First-principles data

Calculations on monoclinic AlCu5Ni2 (C2/m, monoclinic) with PET-OMat-S (machine-learned potential) yield an energy of formation of -0.13 eV/atom.
Calculations on tetragonal ordered Si0.5Sn0.5 (I-4m2, tetragonal) with LDA yield an energy of formation of 0.36 eV/atom.
With PET-MAD-S 1.6 (machine-learned potential), we obtain for GaY2N3 (Amm2) an energy of formation of -1.24 eV/atom.
With PBEsol, we obtain for monoclinic NiSn (C2/m, monoclinic) an energy of formation of -0.30 eV/atom. Measurements on NiSn (phase not stated) find a formation enthalpy of -62.7 kJ/mol (298 K).